rev-vdW-DF2 gives Cu(100) with adsorbed C2H4 and no other surface species or termination layer (molecular adsorption, coverage 0.99 nm⁻²) a shortest bond from adsorbate C to surface Cu of 2.23 Å.